Ga replacing Zr adjacent to an O monovacancy in monoclinic zirconium oxide (charge -2, spin 1/2, on the O site with 3 Zr at a mean 2.09 Å, about C1 symmetry, nucleus: Zr with 7 O at 2.05 to 2.28 Å, 3.38 Å from the atom with the most spin) was studied in DFT-HSE06 (remark: not checked against measurements), where its quadrupolar coupling constant of ⁹¹Zr equals -24.2 MHz and its electric field gradient asymmetry parameter equals 0.15.
Within DD-PBE0 on HSE06 geometries, Cr replacing Hf in ordered Hf0.5Zr0.5O2 (Pc, #7) (polar orthorhombic phase, Hf and Zr in alternate (001) planes, charge +1, spin 1/2, about C1 symmetry, nucleus: Zr with 7 O at 2.03 to 2.30 Å, 3.33 Å from the atom with the most spin) (remark: not checked against measurements; may be spin-contaminated) is found to have a quadrupolar coupling constant of ⁹¹Zr of -31.6 MHz.